Computed values

## orthorhombic Y2TiO5 (Pnma)
BSE on r²SCAN results
O K-edge XLD: 3.02 Mb
redshift of the first oxygen K-edge peak from the conduction band onset by the Bethe-Salpeter equation: 1.9 eV

## orthorhombic Y2TeO6(102) surface (#19)
r2SCAN results
surface energy γ: 1.25 J m-2

## Nb2AlC MAX phase (P63/mmc)
r2SCAN results
r2SCAN logarithmically averaged phonon energy ħω_log: 26.8 meV
London magnetic penetration depth of the defect-free crystal from r2SCAN: 48 nm
clean-limit coherence length (r2SCAN): 4295 nm
r2SCAN-calculated λ × mean-squared phonon energy: 500 meV²

## hexagonal La3HfSb5 (#193)
r2SCAN results
enthalpy of formation: -1.20 eV/atom